Computed values

- monoclinic TaScO4 (space group Pc, monoclinic): GGA-PBE mean electron effective mass 1.32 electron masses
- trigonal AlBN2 (space group P3m1, trigonal), (11-20)-oriented surface, slab thickness = 8.6 Å: GGA-PBE (remark: doubtful: it includes the strain energy of another functional's geometry) surface energy 0.93 J/m²
- CoCuAl2 (space group P4/mmm), (110) surface, 8.0 Å film: GGA-PBEsol work function 4.79 eV
- rhombohedral AlVO3 (space group R-3, rhombohedral), (0001)-oriented surface, slab thickness = 13.6 Å: GGA-PBEsol work function 3.45 eV
- ZrHfO4 (space group P-4m2): vdW-DF-cx calculated widest gap near the Fermi level 4.202 eV, calculated gap between filled and empty levels 4.202 eV
- rhombohedral BiPbTi2O6 (space group R3, rhombohedral), two-dimensional structure, 2-layer slab: GGA-PBE (remark: doubtful) work function 2.70 eV
- tetragonal NbTi2N3 (space group I4/mmm, tetragonal), (001)-oriented surface, slab thickness = 19.2 Å: GGA-PBEsol work function 3.28 eV
- YScN2 (space group P4/mmm), (110) surface, 11.8 Å film: DFT-LDA ionization potential 3.56 eV